First-principles data

compound	symmetry	case	method	remark	result
bixbyite diindium trioxide	-	O_i–Ga_In, charge +2, C1 symmetry, local vibrational mode: the highest of 2	r²SCAN	its lab check passed, but had no case like this	harmonic ¹⁶O → ¹⁸O isotope shift for the defect O atom -26.6 cm⁻¹
HfZrO4 (hafnium zirconate)	P2_1	F_i, an ordered alloy, with the pure elements as reservoirs	HSE	a lower state may be missing; not checked against measurements	formation energy ΔEf with the Fermi level at the center of the bandgap -1.31 eV; defect charge state q (EF at midgap) -1 e; formation energy (charge -1, Fermi level at VBM) 1.56 eV
gas-phase EI fragmentation pathway MoI5 + e⁻ → MoI4 + I⁺ + 2e⁻	-	-	CCSD(T)//ωB97X-D3(BJ)	not checked against measurements; some of this molecule's thresholds have a large triples correction; includes a large, rough spin-orbit shift	thermochemical reaction threshold ΔE(0 K) 10.89 eV
reaction MoHCp2* → MoH(Cp)* + (Cp)* on Mo/N-terminated β-Mo2N(001)	-	-	harmonic transition-state theory on optB88-vdW//rev-vdW-DF2	the same calculation in rev-vdW-DF2 missed its lab check on barriers; no saddle, as the path falls straight to the products	base-10 logarithm of the forward reaction rate constant in s⁻¹ at 200 °C 13.0; base-10 logarithm of the forward reaction rate constant in s⁻¹ at 300 °C 13.0; base-10 logarithm of the forward reaction rate constant in s⁻¹ at 400 °C 13.0; log10(k_rev/s⁻¹) at 300 °C, per site at unit coverages 9.3
gas-phase protolysis WH2Cp2 + CH3OH → WH2(CH3O)Cp + CpH	-	-	ωB97M-V//ωB97X-D3(BJ)	this method missed its lab check on activation energies; part of the path wasn't followed, so the barrier may be higher	ΔH‡(298 K) relative to separated reactants on the singlet surface 150.4 kJ mol⁻¹
amorphous InGaZnO_x (In/Ga/Zn molar ratio 10/1/1)	-	In atom (neighbours O at 2.10, 2.11, 2.15, 2.27 and 2.34 Å; H at 1.89 Å; nearest metal Zn at 2.93 Å; 1.89 Å from the defect) at interstitial H (charge -1; as H on metal; nearest metals In at 1.9 Å, In at 1.9 Å, In at 2.4 Å, Zn at 2.7 Å and In at 3.0 Å)	HSE06 ΔSCF on r2SCAN geometries	not checked against measurements; a learned potential made the glass; usually not the lowest form at this charge; without the cell's charged background, about 0.2 eV higher per unit of positive charge	indium 3d core-level binding energy minus its mean value in the film without defects -0.45 eV
N2H4/wz-ZnO(10-10), hydroxylated (terminal OH: 3.0 nm⁻², bridging OH: 3.0 nm⁻², H2O: 3.0 nm⁻²)	-	coverage 0.75 per nm², intact	r2SCAN+rVV10	-	Q_Bader(adsorbate), net 0.09 e; change in vacuum level on adsorption -0.30 eV
tetragonal (P42/nmc) ZrO2 with La on 12.5% of the cation sites and compensating vacancies on 3.12% of the O sites	-	clamped to the polar phase's (111) plane at 0% biaxial strain, in its own lowest orientation, one quasi-random Zr28La4O62 cell	LDA	not checked against measurements	computed Eg (counting any defect levels) 3.85 eV
cubic diamond (carbon)	-	H_i–H_i, charge 0, C3v symmetry, local vibrational mode: the 3rd highest of 3, a bend or wag of H across its bond to C, 2-fold degenerate	HSE06 at r2SCAN's lattice	-	harmonic vibrational frequency 1894 cm⁻¹
the reaction SiHF2* → SiHF* + F* on Mo(111)	-	-	harmonic transition-state theory on optB88-vdW//rev-vdW-DF2	the same calculation in rev-vdW-DF2 missed its lab check on barriers	base-10 logarithm of the forward reaction rate constant in s⁻¹ at 200 °C 9.0; base-10 logarithm of the forward reaction rate constant in s⁻¹ at 300 °C 9.8; base-10 logarithm of the forward reaction rate constant in s⁻¹ at 400 °C 10.3; log10(k_rev/s⁻¹) at 300 °C, per site at unit coverages 7.9
zinc-blende GeSi	-	Ca_Si	r2SCAN with HSE06 band edges	not converged with the cell's size	(0/+) level relative to the valence band maximum 0.24 eV; (0/+) level's depth below the conduction band minimum 0.85 eV
reaction acac* → CH3C(CH)O* + CH3CO* on Ir(211)	-	acac: acetylacetonate	RPBE//rev-vdW-DF2	not checked against measurements	reaction energy with each species adsorbed separately -0.72 eV